DFT results

Formula & Symmetry & Case & Method & Remark & Si-29 contact hyperfine constant [MHz] & Anisotropic ²⁹Si hyperfine constant b (A∥ = a + 2b) [MHz] \\
\hline
diamond cubic silicon & Fd-3m & Mo_i, charge +1, spin 1/2, about C3v symmetry, nucleus: Si with 4 Si at 2.36 to 2.37 Å, 5.93 Å from the atom with the most spin, mean of 3 alike & DD-PBE0 on HSE06 geometries & sensitive to the k-mesh; the isotropic part lacks core polarization & -5.51 & -1.27 \\